Simulation summary

formula; symmetry; system; theory; remark; compression modulus [GPa]
Mg4LaIn3; No. 123; -; DFT (r2SCAN); -; 47
LiBC4N4; No. 215; -; PET-OMAD-S+D3(BJ) (machine-learned potential); -; 32
Ca3SeTe2; No. 164; -; AM05; -; 42
Y4AsN2Se; No. 10; -; DFT (r2SCAN); -; 116
Ti3NbN; No. 221; -; DFT-PBEsol; -; 185
GaNi2Al; No. 225; -; PET-OMat-S (machine-learned potential); -; 156
NaCaLaBr6; No. 143; on the lattice of NaPbLaBr6; MACE-MPA-0 (machine-learned potential); -; 27
EuNi2Ga; No. 194; -; DFT-PBEsol; -; 73
Ag4Pb; R-3m; -; DFT-PBEsol; -; 85
AgAlO2; No. 166; on the lattice of AgGaO2; DFT (r2SCAN); -; 117
RhNi3; No. 59; -; DFT-PBEsol; -; 238
CsNa2Bi; No. 59; on the lattice of RbNa2Bi; PET-MAD-S 1.6 (machine-learned potential); doubtful: it relaxed to a cell whose proportions differ from the given one's by over 8%; 11